Tl2Ti2O5 (space group C2/m), (001) surface / r2SCAN meta-GGA / ionization energy: 5.42 eV
Ga2AlP3 (space group P3m1), (11-20) surface / r2SCAN meta-GGA / ionization energy: 5.67 eV
orthorhombic InHg2LiS4 (010) surface (space group Pmn21) / r²SCAN+rVV10 / ionization energy: 6.29 eV
tetragonal SnCuBaRbSe4 (100) surface (space group I-4) / r2SCAN meta-GGA / ionization energy: 4.79 eV